Computed values

Ni2Si [No. 62], Si-rich by 0.2 at.%
functional: RPBE + dilute-defect thermodynamics
remark: the same calculation in r2SCAN missed its lab check on diffusion in compounds
effective activation energy at 300 °C of diffusion by the Ni vacancy, formation plus migration (along a): 1.20 eV
effective activation energy at 300 °C of diffusion by the Si antisite-vacancy pair, formation plus migration (along a): 0.94 eV
effective activation energy at 300 °C of diffusion by the Ni interstitial, formation plus migration (along a): 4.05 eV
effective activation energy at 300 °C of diffusion by the Si interstitial, formation plus migration (along a): 3.08 eV

NiSi [Pnma], 0.2 at.% excess Ni
functional: RPBE + dilute-defect thermodynamics
remark: the same calculation in r2SCAN missed its lab check on diffusion in compounds; a lower path may exist
effective activation energy at 300 °C of diffusion by the Ni vacancy, formation plus migration (along c): 4.26 eV
effective activation energy at 300 °C of diffusion by the Ni antisite-vacancy pair, formation plus migration (along c): 2.04 eV
effective activation energy at 300 °C of diffusion by the Si antisite-vacancy pair, formation plus migration (along c): 7.61 eV
effective activation energy at 300 °C of diffusion by the divacancy, formation plus migration (along c): 3.09 eV